First-principles data

compound & system & functional & remark & result \\
\hline
low-density amorphous SiO$_2$ & one N2 molecule, at one cell's bottleneck, in a ring of 8 Si and 8 O atoms, centred 2.76 Å from the nearest atom of the undisturbed glass, closest contact N to O 2.84 Å & transition-state theory on r2SCAN+rVV10 & not checked against measurements; the glass is a bond-switching model; one of the path's saddles is unconfirmed, so the barrier may be too low; the top is approximate, as no saddle converged; uncertain by an order of magnitude or more; a real film may be far more permeable & cell-specific log10 permeability (mol/(m s Pa), dilute gas, T = 25 °C) -13.3; cell-specific log10 permeability (mol/(m s Pa), dilute gas, T = 200 °C) -13.6; cell-specific log10 permeability (mol/(m s Pa), dilute gas, T = 400 °C) -13.7; cell-specific log10 permeability (mol/(m s Pa), dilute gas, T = 900 °C) -13.7 \\
OSG (SiCOH) with one methyl group per three Si atoms (modeled as Si$_{30}$C$_{10}$O$_{55}$H$_{30}$) & one Cl2 molecule, at one cell's bottleneck, centred 1.52 Å from the nearest atom of the undisturbed glass, closest contact Cl to H 2.46 Å & transition-state theory on r2SCAN+rVV10 & not checked against measurements; the glass is a bond-switching model; a lower path may be missing; uncertain by an order of magnitude or more; a real film may be far more permeable & cell-specific log10 permeability (mol/(m s Pa), dilute gas, T = 200 °C) -20.8; cell-specific log10 permeability (mol/(m s Pa), dilute gas, T = 400 °C) -19.2 \\
hydrogenated amorphous SiCN with 21 atomic percent hydrogen (simulated as Si$_{46}$N$_{32}$C$_{26}$H$_{28}$) & one Ne atom, at one cell's bottleneck, in a ring of 6 Si, 3 C and 3 N atoms, centred 0.69 Å from the nearest atom of the undisturbed glass, closest contact Ne to H 2.15 Å & transition-state theory on r2SCAN+rVV10 & not checked against measurements; the glass is a bond-switching model; bonds of the glass change; uncertain by an order of magnitude or more; a real film may be far more permeable & cell-specific log10 permeability (mol/(m s Pa), dilute gas, T = 25 °C) -43.6; cell-specific log10 permeability (mol/(m s Pa), dilute gas, T = 200 °C) -32.7; cell-specific log10 permeability (mol/(m s Pa), dilute gas, T = 400 °C) -27.1 \\
porous organosilicate glass (SiCOH) with a CH3:Si ratio of 2:3 (Si$_{27}$C$_{18}$O$_{45}$H$_{54}$ model) & one Cl2 molecule & transition-state theory on rev-vdW-DF2 on r2SCAN+rVV10 geometries & not checked against measurements; the glass is a bond-switching model; may hold only below about 10^4 Pa; for the intact gas, which may also react with the glass; uncertain by an order of magnitude or more; a real film may be far more permeable; in some cells what the saddle joins is unconfirmed, or one of the path's saddles is unconfirmed, so the barrier may be too low, or the top is approximate, as no saddle converged, or a lower path may be missing, or the barrier is only a lower bound for its path & base-10 logarithm of the dilute-gas permeability P in mol/(m s Pa) at 25 °C, median across 5 cells -10.8 \\
hydrogenated amorphous SiCN with 39 atomic percent hydrogen (simulated as Si$_{36}$N$_{22}$C$_{28}$H$_{54}$) & one H2 molecule, at one cell's bottleneck, in a ring of 13 Si, 10 C and 3 N atoms, centred 1.99 Å from the nearest atom of the undisturbed glass, closest contact H to H 2.13 Å & transition-state theory on r2SCAN+rVV10 & not checked against measurements; the glass is a bond-switching model; uncertain by an order of magnitude or more; a real film may be far more permeable & cell-specific log10 permeability (mol/(m s Pa), dilute gas, T = 25 °C) -17.1; cell-specific log10 permeability (mol/(m s Pa), dilute gas, T = 200 °C) -15.4; cell-specific log10 permeability (mol/(m s Pa), dilute gas, T = 400 °C) -14.4 \\